compound, space group, case, method, result, experiment
BaAlRhO4, R-3, -, DFT (r2SCAN), theoretical density 5.24 g cm⁻³; ΔE vs. competing phases 110 meV atom⁻¹; cohesion energy 5.55 eV/atom, -
trigonal dititanium carbide, No. 166, -, DFT (r2SCAN), net magnetization 0.0 μ_B/atom, -
Bi3O4, I4/mmm, -, r2SCAN+rVV10, atomic volume 17 Å³ per atom, -
SbAs3, C2/m, -, r2SCAN+rVV10, atomic volume 25 Å³ per atom, -
SnSr3Se4, No. 221, -, r2SCAN+rVV10, K0 49 GPa, -
Cr4NaN4, No. 87, -, DFT (r2SCAN), theoretical density 5.08 g cm⁻³; ΔE vs. competing phases 194 meV atom⁻¹; cohesion energy 4.37 eV/atom; N(EF) 0.53 per eV per atom, -
Al2MnBO6, No. 62, -, hybrid DFT (HSE06), maximum on-site magnetic moment 3.24 μB; saturation magnetisation μ_0M_s 0.00 T; energy by which FM order is favored over the best competing order -2 meV per magnetic atom, -
CuRuO4, Cmmm, -, r2SCAN+U, theoretical density 6.17 g cm⁻³, -
Sr5O3, No. 147, -, DFT (r2SCAN), formation energy per atom -2.2 eV/atom, -
Ir2SiO7, No. 4, -, r2SCAN+rVV10, atomic volume 12 Å³ per atom, -
CaF2 (calcium difluoride), No. 12, -, DFT (r2SCAN), formation energy per atom -4.1 eV/atom, "CaF2 (fluorite, Fm-3m): formation enthalpy -291.5 kcal/mol, or -4.214 eV/atom"
BiCaNaO4, No. 62, -, hybrid DFT (HSE06), computed bandgap 2.8 eV, -
Ni4Co2Sr3P6, No. 71, -, DFT (r2SCAN), maximum on-site magnetic moment 1.11 μB; saturation magnetisation μ_0M_s 0.00 T; abs(P(EF)) 0.00 %; energy by which FM order is favored over the best competing order -26 meV per magnetic atom, -
VMgSiO4, No. 74, -, r2SCAN+U, net magnetization 0.0 μ_B/atom, -
HfYLaO5, No. 61, non-spin-polarized, r2SCAN+rVV10, theoretical density 7.08 g cm⁻³; cohesion energy 7.55 eV/atom, -
KTcO5As, No. 15, (110)-oriented surface, DFT (r2SCAN), specific surface energy 0.4 J/m2, -
Pb2TiO6, P42/mnm, -, r2SCAN+U+rVV10, theoretical density 8.13 g cm⁻³; ΔE vs. competing phases 41 meV atom⁻¹, -
Cr4Sb2P3, P-1, -, r2SCAN+rVV10, theoretical density 5.72 g cm⁻³; ΔE vs. competing phases 61 meV atom⁻¹; cohesion energy 3.83 eV/atom; N(EF) 0.39 per eV per atom, -
La3B2, No. 162, -, DFT (r2SCAN), formation energy per atom 0.0 eV/atom, -
Mn2La3N6, No. 139, -, DFT-PBEsol, net magnetization 0.0 μ_B/atom, -
MgAuScSiS4, Pnnm, -, r2SCAN+rVV10, atomic volume 25 Å³ per atom, -
RhZn2BiO5, No. 8, -, r2SCAN+rVV10, theoretical density 8.03 g cm⁻³; ΔE vs. competing phases 55 meV atom⁻¹; cohesion energy 4.22 eV/atom, -
Mo4Al3ScO12, No. 148, -, r2SCAN+U, maximum on-site magnetic moment 1.66 μB; saturation magnetisation μ_0M_s 0.00 T, -
Ca2MnAl3, P4332, (110) surface, DFT (r2SCAN), work function φ 3.7 eV, -